(0001) face of ruthenium with 25% of its hcp hollows filled by oxygen in a 2×2 superstructure, surface Ru atom (bonded to O and 9 Ru, and to Cl of the adsorbate; 1.1 Å below the adsorbate-free surface's top heavy atom; one of 2 alike) beside the adsorbed product of the step MoO2Cl2 → MoO2Cl* + Cl*, adsorption density 0.99 nm⁻²; RPBE ΔSCF on r2SCAN+rVV10 geometries (remark: its lab check passed, but had no case like this; the product may have lower forms); Ru 3d5/2 binding energy (referenced to the Fermi level, calibrated to one measured line): 280.08 eV; Ru 3d5/2 binding energy shift relative to the substrate peak: 0.08 eV